crystal & space group & system & method & remark & result \\
\hline
ordered SnSe$_{1.5}$Te$_{0.5}$ & No. 156 & - & vdW-DF-cx & - & formation energy -0.3 eV per atom \\
CaPdO3 & Cmcm & - & r²SCAN & - & formation energy -1.7 eV per atom \\
Ag1 Ca1 Pd2 Zn2 & No. 164 & - & LDA & - & formation energy -0.5 eV per atom \\
Au2 In1 Y3 & No. 123 & - & HSEsol & - & volume 24 Å³ per atom \\
BAlAs2 & Pmm2 & -3% biaxial strain in the (001) plane & PET-OMat-S+D3(BJ) (machine-learned potential) & without LO-TO splitting & highest zone-center phonon 654 cm⁻¹ \\
C2 N4 Si1 & No. 224 & - & r²SCAN & - & volume 21 Å³ per atom \\
I4 Mg1 V1 & No. 166 & +3.6% uniaxial strain along [11-20] & PET-OMat-S+D3(BJ) (machine-learned potential) & - & lowest optical phonon at the zone centre (negative if imaginary) 13.95 cm⁻¹ \\
Ge1 Mg2 O6 Ti1 & No. 12 & - & HSE06 & - & calculated band gap 3.8 eV \\
O7 Sc2 Si2 & No. 14 & - & DD-r2SCANH & - & calculated smallest direct gap 8.546 eV \\
Ga1 In2 N6 Sc3 & No. 38 & - & GGA-PBEsol & - & electron effective mass 0.33 electron masses \\
Fe3 Si2 W1 & No. 123 & +1.5% uniaxial strain along [100], other dimensions held & r²SCAN & without LO-TO splitting & highest zone-center phonon 462 cm⁻¹ \\
Nb2TaMo2 & I4/mmm & - & LAK & - & calculated band gap 0.0 eV \\
Ag2 S1 Si1 Te3 Zn1 & No. 8 & - & PET-MAD-S 1.6 (machine-learned potential) & - & formation energy -0.3 eV per atom \\
MoCdInF6 & P312 & - & mBEEF & - & volume 19 Å³ per atom \\
Pt1 Ru1 & No. 123 & - & r²SCAN & - & volume 14 Å³ per atom \\
Au2 Cu1 Nb3 Zn6 & No. 65 & -3.6% uniaxial strain along [010] & CHGNet 0.3.0 (machine-learned potential) & - & volume 16 Å³ per atom \\